Simulation summary

crystal  symmetry  functional  result
Ti₃C₂O  #12  r2SCAN  root mean square Fermi speed 0.47 ×10⁶ m/s; coupling weighted logarithmic mean phonon energy 42 meV; coupling weighted root mean square phonon energy 50 meV; lambda times mean square phonon energy 970 meV²; phonon energy below which half of lambda lies 42 meV; highest phonon energy 87 meV
LaPt₂Zn₂  #139  r2SCAN  root mean square Fermi speed 0.70 ×10⁶ m/s; coupling weighted logarithmic mean phonon energy 6.7 meV; coupling weighted root mean square phonon energy 10 meV; lambda times mean square phonon energy 51 meV²; phonon energy below which half of lambda lies 6.7 meV; highest phonon energy 24 meV
ZrTiTe4  P2/m  PBEsol + spin-orbit coupling  root mean square Fermi speed 0.45 ×10⁶ m/s; coupling weighted logarithmic mean phonon energy 13 meV; coupling weighted root mean square phonon energy 16 meV; lambda times mean square phonon energy 97 meV²; phonon energy below which half of lambda lies 15 meV; highest phonon energy 33 meV
La2Au3GaAl4  P-4m2  PBEsol + spin-orbit coupling  root mean square Fermi speed 0.61 ×10⁶ m/s; coupling weighted logarithmic mean phonon energy 11 meV; coupling weighted root mean square phonon energy 18 meV; lambda times mean square phonon energy 120 meV²; phonon energy below which half of lambda lies 11 meV; highest phonon energy 40 meV
SrPdSn₃  #107  PBEsol + spin-orbit coupling  root mean square Fermi speed 0.75 ×10⁶ m/s; coupling weighted logarithmic mean phonon energy 9.2 meV; coupling weighted root mean square phonon energy 12 meV; lambda times mean square phonon energy 55 meV²; phonon energy below which half of lambda lies 9.4 meV; highest phonon energy 25 meV
DyAg₂In  #225  r2SCAN  root mean square Fermi speed 0.75 ×10⁶ m/s; coupling weighted logarithmic mean phonon energy 7.6 meV; coupling weighted root mean square phonon energy 9.9 meV; lambda times mean square phonon energy 39 meV²; phonon energy below which half of lambda lies 7.1 meV; highest phonon energy 18 meV
Ti₄PdZn  #123  r2SCAN  root mean square Fermi speed 0.33 ×10⁶ m/s; coupling weighted logarithmic mean phonon energy 17 meV; coupling weighted root mean square phonon energy 22 meV; lambda times mean square phonon energy 190 meV²; phonon energy below which half of lambda lies 17 meV; highest phonon energy 39 meV
HoRh₂Ge₂  #139  r2SCAN  root mean square Fermi speed 0.46 ×10⁶ m/s; coupling weighted logarithmic mean phonon energy 16 meV; coupling weighted root mean square phonon energy 20 meV; lambda times mean square phonon energy 160 meV²; phonon energy below which half of lambda lies 15 meV; highest phonon energy 36 meV
SnNbS₂  #194  PBEsol + spin-orbit coupling  root mean square Fermi speed 0.75 ×10⁶ m/s; states of both spins at Fermi level 0.23 per eV per atom; transport electron phonon coupling 0.48; phonon energy below which half of the transport coupling lies 10 meV; phonon energy below which half of the resistivity at 77 K lies 8.4 meV
1T-zirconium ditelluride  #164  PBEsol + spin-orbit coupling  root mean square Fermi speed 0.50 ×10⁶ m/s; coupling weighted logarithmic mean phonon energy 12 meV; coupling weighted root mean square phonon energy 14 meV; lambda times mean square phonon energy 78 meV²; phonon energy below which half of lambda lies 14 meV; highest phonon energy 28 meV
trigonal V₆C₅  -  PBEsol  root mean square Fermi speed 0.18 ×10⁶ m/s; coupling weighted logarithmic mean phonon energy 42 meV; coupling weighted root mean square phonon energy 52 meV; lambda times mean square phonon energy 910 meV²; phonon energy below which half of lambda lies 38 meV; highest phonon energy 100 meV
PtAuAl4  P4/mmm  r2SCAN  root mean square Fermi speed 1.09 ×10⁶ m/s; coupling weighted logarithmic mean phonon energy 18 meV; coupling weighted root mean square phonon energy 26 meV; lambda times mean square phonon energy 260 meV²; phonon energy below which half of lambda lies 27 meV; highest phonon energy 44 meV
Ba₂Mg₅Zn₅  #47  r2SCAN  root mean square Fermi speed 0.60 ×10⁶ m/s; coupling weighted logarithmic mean phonon energy 11 meV; coupling weighted root mean square phonon energy 15 meV; lambda times mean square phonon energy 110 meV²; phonon energy below which half of lambda lies 10 meV; highest phonon energy 34 meV
HfAu₃  #59  r2SCAN  root mean square Fermi speed 0.63 ×10⁶ m/s; coupling weighted logarithmic mean phonon energy 9.1 meV; coupling weighted root mean square phonon energy 11 meV; lambda times mean square phonon energy 44 meV²; phonon energy below which half of lambda lies 9.1 meV; highest phonon energy 20 meV
L12 Pt3In  Pm-3m  r2SCAN  root mean square Fermi speed 0.44 ×10⁶ m/s; coupling weighted logarithmic mean phonon energy 10 meV; coupling weighted root mean square phonon energy 11 meV; lambda times mean square phonon energy 54 meV²; phonon energy below which half of lambda lies 10 meV; highest phonon energy 23 meV
A15 Mo₃Sn  #223  r2SCAN  root mean square Fermi speed 0.57 ×10⁶ m/s; states of both spins at Fermi level 0.56 per eV per atom; electron phonon coupling lambda 0.48; transport electron phonon coupling 0.47; phonon energy below which half of the transport coupling lies 22 meV; phonon energy below which half of the resistivity at 77 K lies 18 meV
LaPd₄In₂  #139  r2SCAN  root mean square Fermi speed 0.68 ×10⁶ m/s; coupling weighted logarithmic mean phonon energy 10 meV; coupling weighted root mean square phonon energy 12 meV; lambda times mean square phonon energy 54 meV²; phonon energy below which half of lambda lies 9.5 meV; highest phonon energy 27 meV
PrRhGe₃  #107  r2SCAN  root mean square Fermi speed 0.64 ×10⁶ m/s; coupling weighted logarithmic mean phonon energy 14 meV; coupling weighted root mean square phonon energy 17 meV; lambda times mean square phonon energy 120 meV²; phonon energy below which half of lambda lies 13 meV; highest phonon energy 34 meV
Hf3Si2  P4/mbm  r2SCAN  root mean square Fermi speed 0.36 ×10⁶ m/s; coupling weighted logarithmic mean phonon energy 18 meV; coupling weighted root mean square phonon energy 24 meV; lambda times mean square phonon energy 230 meV²; phonon energy below which half of lambda lies 16 meV; highest phonon energy 52 meV
La₃Pd₂CuIn₃  #189  r2SCAN  root mean square Fermi speed 0.42 ×10⁶ m/s; coupling weighted logarithmic mean phonon energy 10 meV; coupling weighted root mean square phonon energy 12 meV; lambda times mean square phonon energy 58 meV²; phonon energy below which half of lambda lies 11 meV; highest phonon energy 22 meV
La₂IrIn₈  #123  r2SCAN  root mean square Fermi speed 0.73 ×10⁶ m/s; coupling weighted logarithmic mean phonon energy 9.8 meV; coupling weighted root mean square phonon energy 12 meV; lambda times mean square phonon energy 51 meV²; phonon energy below which half of lambda lies 9.8 meV; highest phonon energy 22 meV
Ti4AuInN2  P-6m2  PBEsol + spin-orbit coupling  root mean square Fermi speed 0.28 ×10⁶ m/s; coupling weighted logarithmic mean phonon energy 27 meV; coupling weighted root mean square phonon energy 37 meV; lambda times mean square phonon energy 470 meV²; phonon energy below which half of lambda lies 31 meV; highest phonon energy 75 meV
Li₃Pb  #225  r2SCAN  root mean square Fermi speed 0.88 ×10⁶ m/s; coupling weighted logarithmic mean phonon energy 12 meV; coupling weighted root mean square phonon energy 23 meV; lambda times mean square phonon energy 260 meV²; phonon energy below which half of lambda lies 7.7 meV; highest phonon energy 45 meV
Y₄ZrN₅  #87  r2SCAN  root mean square Fermi speed 0.78 ×10⁶ m/s; coupling weighted logarithmic mean phonon energy 33 meV; coupling weighted root mean square phonon energy 42 meV; lambda times mean square phonon energy 610 meV²; phonon energy below which half of lambda lies 42 meV; highest phonon energy 71 meV